## Mo(110), with half a layer of O in threefold hollows (2×1), surface Mo atom (bonded to O and 10 Mo, and to O and Mo of the adsorbate; 1.3 Å below the adsorbate-free surface's top heavy atom) beside intact adsorbed MoO2Cl2, coverage 0.89 per nm²
RPBE ΔSCF on r2SCAN+rVV10 geometries results
remark: its lab check passed, but had no case like this; partly dissociated, with a bond stretched by over 18%
core-level Mo 3d5/2 binding energy (from the Fermi level, calibrated to one measured line): 227.92 eV
core-level Mo 3d5/2 binding-energy shift (relative to the substrate's own line): 0.02 eV